Computed values

Q: What does r²SCAN give for Ca$_{2}$ScTaO$_{6}$ in R3?
A: The high-frequency relative permittivity is 4.21, the lowest Γ-point optical vibrational wavenumber is 154 cm⁻¹ and the ω$_{max}$(Γ) with LO–TO splitting is 820 cm⁻¹.

Task: estimate the r²SCAN+D4 result for monoclinic As$_{2}$Te$_{3}$.
Answer: calculated lowest direct bandgap 0.65 eV
As measured, it has a band gap of 1.0 eV (298 K).

Q: What does r²SCAN give for RbHf$_{2}$Zr$_{2}$N$_{5}$ in R$\bar{3}$m?
A: The crystallographic density D$_{x}$ is 8.55 g cm⁻³, the energy relative to the most stable decomposition products is 16 meV atom⁻¹, the cohesive energy (E$_{coh}$) is 6.58 eV/atom and the density of states at the Fermi energy is 0.15 per eV per atom.

Q: What does r²SCAN+rVV10 give for MoZn$_{4}$In$_{8}$Sn$_{3}$Sb$_{16}$ in P$\bar{4}$m2?
A: The ΔH$_{f}$ is -0.06 eV/atom.

Q: What does r²SCAN give for CsRbSi$_{4}$O$_{9}$ in P6$_{3}$?
A: The V/N is 12.9 A^3/atom.

Task: estimate the r²SCAN+rVV10 result for the Mg$_{2}$GeTe$_{4}$(001) surface in I$\bar{4}$.
Answer: γ$_{surf}$ 0.45 J/m^2

Task: estimate the r²SCAN result for interstitial H in Zn19Hf11Zr8TaN40 in Cm.
Answer: binding energy (BE) of one additional H atom 2.24 eV, relaxation volume of one H interstitial 0.6 Å3 and change in total magnetization of the cell upon insertion of one H atom 0.00 μ_B

Task: estimate the r²SCAN result for Hf$_{12}$O$_{23}$ in P1.
Answer: r2SCAN electronic dielectric constant 4.18

Task: estimate the PET-MAD, on structures that it relaxed and DFT didn't result for the Li$_{2}$RhBi(110) surface in F$\bar{4}$3m (remark: on (110), O next to Li, H to Rh).
Answer: MLIP activation barrier E$_{a}$ for dissociation of adsorbed H$_{2}$O at MLIP-optimized geometries 0.03 eV, H$_{2}$O dissociation TS energy from a machine-learning potential on structures it optimized -1.01 eV and MLIP energy of adjacent coadsorbed H$_{2}$O fragments (MLIP-relaxed structures) -1.56 eV

Task: estimate the r²SCAN result for AcSBr in R$\bar{3}$m.
Answer: ΔH$_{f}$ -2.48 eV/atom

Task: estimate the r²SCAN result for FeNi$_{3}$ in Pmmn.
Answer: G 97 GPa and elastic modulus 252 GPa

Task: estimate the r²SCAN result for Zr$_{3}$C$_{2}$As$_{2}$ in P$\bar{3}$m1.
Answer: crystallographic density D$_{x}$ 6.51 g cm⁻³, cohesive energy (E$_{coh}$) 6.24 eV/atom and density of states at the Fermi energy 0.40 per eV per atom

Q: What does r²SCAN+rVV10 give for MoGaAl in Cmcm?
A: The V/N is 15.0 A^3/atom.

Q: What does r²SCAN give for KSc17Se25 in P1?
A: The crystallographic density D$_{x}$ is 4.49 g cm⁻³, the energy relative to the most stable decomposition products is 54 meV atom⁻¹, the cohesive energy (E$_{coh}$) is 4.99 eV/atom and the density of states at the Fermi energy is 0.24 per eV per atom.

Q: What does r²SCAN (on a learned potential's structures, which DFT didn't relax again where its forces were small, with any size correction from that potential's own relaxations) give for Zn$_{2}$PtO$_{4}$ in P2/c (remark: here with no correction for the supercell's size)?
A: The O vacancy migration barrier along the lowest-energy path is 1.76 eV.

Q: What does r²SCAN give for the Ga$_{9}$Ge$_{2}$BiAs$_{6}$(010) surface in Imm2?
A: The r2SCAN-calculated hydrogen adsorption energy ΔE_H is -0.32 eV, the ΔE$_{ads}$(OH) at the r²SCAN level is -0.28 eV and the E$_{ads}$(H) − E$_{ads}$(OH) (r²SCAN) is -0.04 eV.

Q: What does r²SCAN give for MoSi$_{62}$As in R3m (remark: the magnetic order is undecided)?
A: The net spin moment is 0.02 μB per atom.

Task: estimate the r²SCAN result for Ti$_{3}$ZnC$_{2}$ MAX phase.
Answer: crystallographic density D$_{x}$ 5.14 g cm⁻³, energy relative to the most stable decomposition products 30 meV atom⁻¹, cohesive energy (E$_{coh}$) 5.89 eV/atom and density of states at the Fermi energy 0.33 per eV per atom

Task: estimate the r²SCAN+rVV10 result for Rb$_{9}$Sc$_{8}$O$_{16}$ in Pmm2.
Answer: V/N 18.0 A^3/atom

Q: What does r²SCAN give for HfTi2B6 in R-3m?
A: The incompressibility is 257 GPa.

Q: What does r²SCAN+rVV10 give for Sm$_{5}$TlSi$_{2}$ in I4/mcm?
A: The ΔH$_{f}$ is -0.66 eV/atom.

Q: What does r²SCAN give for Al$_{39}$AsP$_{40}$ in Cm?
A: The crystallographic density D$_{x}$ is 2.38 g cm⁻³, the energy relative to the most stable decomposition products is 31 meV atom⁻¹ and the cohesive energy (E$_{coh}$) is 4.18 eV/atom.

Task: estimate the r²SCAN result for LuNb$_{3}$O$_{6}$ in P6$_{3}$22.
Answer: V/N 12.5 A^3/atom

Task: estimate the GGA-PBEsol result for Ti4CuAu3 in P4mm.
Answer: calculated VBM–CBM gap 0.00 eV

Q: What does r²SCAN+rVV10 give for VAs in P6$_{3}$/mmc?
A: The crystallographic density D$_{x}$ is 6.47 g cm⁻³, the energy relative to the most stable decomposition products is -81 meV atom⁻¹, the cohesive energy (E$_{coh}$) is 4.67 eV/atom and the density of states at the Fermi energy is 0.31 per eV per atom.
In the lab, VAs (Pnma) shows a density of 6.28 g/cm³.

Q: What does the study of a defect (r²SCAN+rVV10, against HSE06's band edges) give for antimony at the tellurium position (Sb$_{\mathrm{Te}}$) in ordered Mg$_{0.5}$Cd$_{0.5}$Te in I$\bar{4}$2d?
A: The mid-gap defect formation energy in the most favourable chemical-potential limit is 0.93 eV.

Q: What does r²SCAN give for LiAlSi$_{2}$As$_{4}$ in Pc?
A: The energy relative to the most stable decomposition products is 19 meV atom⁻¹.

Task: estimate the r²SCAN+rVV10 result for V$_{14}$Mo$_{14}$O$_{76}$Te in P1.
Answer: V/N 13.1 A^3/atom

Task: estimate the HSE06 result for LaNb3O6 in P63/mcm.
Answer: calculated lowest direct bandgap 2.14 eV

Q: What does r²SCAN give for the β-BiF$_{3}$(101) surface?
A: The γ$_{surf}$ is 0.46 J/m^2.

Task: estimate the HSEsol result for Ba$_{2}$(SO$_{4}$)$_{2}$·H$_{2}$O in P3$_{1}$.
Answer: calculated lowest direct bandgap 7.48 eV, crystallographic density D$_{x}$ 3.81 g cm⁻³ and energy relative to the most stable decomposition products 36 meV atom⁻¹

Q: What does r²SCAN give for Ni$_{2}$Sn$_{5}$ in I4/m?
A: The incompressibility is 81 GPa.